Simulation summary

| formula | system | theory | remark | Fermi contact term of the ⁶⁹Ga nucleus [MHz] | smallest-magnitude ⁶⁹Ga A-tensor principal value [MHz] | intermediate-magnitude principal value of the ⁶⁹Ga hyperfine tensor [MHz] | principal value of A(⁶⁹Ga) with the largest magnitude [MHz] |
|---|---|---|---|---|---|---|---|
| low-density non-crystalline InGaZnO4 (mass density 5.53 g/cm³) | Ga atom (neighbours O at 1.83 and 1.86 Å; H at 1.73 Å; nearest metal Zn at 3.00 Å; 1.73 Å from the defect) with the most spin in its sphere at an O vacancy holding one H (charge 0; as H on metal; the missing O was bonded to 1 Ga and 2 Zn; nearest metals Zn at 1.6 Å, Zn at 1.8 Å, Ga at 2.2 Å, Zn at 3.3 Å and Ga at 3.3 Å) | LAK on r2SCAN geometries | not checked against measurements; a learned potential made the glass; the isotropic part lacks core polarization; this form is never the stable one in HSE06 | 3442 | 3355 | 3359 | 3611 |